Simulation summary

Within RPBE//rev-vdW-DF2, the splitting of surface-bound HCOOH into surface-bound HCOO and H on the iridium (211) surface already carrying 1.6 ethylcyclopentadienyl ligands per square nanometer (1.82 nm² cell) (remark: the clean surface's cell may differ in width) is found to have a change in transition-state energy from the clean surface, with both energies relative to the gas of 0.03 eV.